Computed values

When In2S3 (β, I41/amd) is measured, the smallest direct gap is 2.03 eV (300 K, optical) and the band gap is 2.1 eV (indirect). When indium sulfide (In2S3) [P2_1/m] is calculated with HSE06, the calculated E_g^dir is 2.44 eV and the bandgap calculated with spin–orbit coupling (SOC) is 2.32 eV. We ran HSE06 on the rubidium actinium bismuth oxide Rb3AcBi2O6 [P-3m1] and found that its calculated E_g^dir is 4.27 eV, its bandgap calculated with spin–orbit coupling (SOC) is 3.99 eV and its calculated smallest direct gap including spin–orbit coupling (SOC) is 4.14 eV.